Task: estimate the r2SCAN on HSE06 geometries result for the Mn-Sc pair (Mn_Ga–Sc_Ga) in hexagonal gallium(III) nitride (charge -1, spin 5/2, about Cs symmetry, nucleus: Ga with 4 N at 1.90 to 1.96 Å, 3.19 Å from the atom with the most spin, mean of 2 alike).
Answer: ⁶⁹Ga quadrupole coupling constant -12.4 MHz and Voronoi spin population of the atom 0.011 electrons

Task: estimate the hybrid DFT (HSE06) result for Fe on Ga's site in β-Ga2O3 (C2/m) (charge -1, spin 2, on the Ga site with 6 O at a mean 2.00 Å, about Cs symmetry, nucleus: Ga with 6 O at 1.95 to 2.10 Å, 3.11 Å from the atom with the most spin, mean of 2 alike).
Answer: ⁶⁹Ga quadrupole coupling constant 13.5 MHz, quadrupolar asymmetry parameter η_Q 0.32, Voronoi spin population of the atom 0.001 electrons and spin-up minus spin-down s occupation in the atom's PAW sphere 0.001 electrons